[DFT-PBEsol] NbWSi4 in C2/m, (100) surface, 12.0 Å film: density of states within about 0.2 eV of the Fermi level = 0.506 states/eV per atom
[DFT-PBE] Li5Sn2(0001) slab in R-3m, 6.6 Å thick layer: density of states within about 0.2 eV of the Fermi level = 0.429 states/eV per atom